PET-MAD-S 1.6 (machine-learned potential) predicts that orthorhombic Cu2SnS2Se in Imm2 has a bulk modulus B of 67 GPa.
PBEsol gives tetragonal Ag2CdSe4 in I4_1/a a bulk modulus B of 56 GPa.